DFT results

With PET-MAD-S 1.6 (machine-learned potential), we obtain for HfTi3O8 (C2/m) (+3% uniaxial strain along [010]) an energy relative to the unstrained cell of 10.66 meV/atom and a uniaxial stress, positive in tension of 10.30 GPa.
With PET-OMAD-S (machine-learned potential), we obtain for CoVSi (Pnma, orthorhombic) (+3% biaxial strain in the (001) plane, other dimensions held) an energy relative to the unstrained cell of 29.23 meV/atom and a mean in-plane stress, positive in tension of 12.49 GPa.